Computed values

antifluorite magnesium stannide / DFT-r2SCAN / rms displacement along one axis at 0 K (Mg) 0.063 Å / rms displacement along one axis at 0 K (Sn) 0.040 Å